DFT results

1. regular Si–O bond, near-interface, SiO₂ on Si₀.₇₅Ge₀.₂₅(001), strained to Si, 0.6 Å into the Si0.75Ge0.25 from interface 1, total charge 0, reaction: Si-O + NH3 → Si-NH2 + H-O: DFT-r2SCAN (remark: one path at one site in one model; the bonds that change differ from those named; not checked against measurements) E_IS − E(site⁰) − E(NH₃, gas) 0.30 eV, apparent reaction barrier measured from the isolated neutral site and gaseous NH₃ 2.15 eV, formation energy of the final state from the neutral site and gas-phase NH₃ 1.91 eV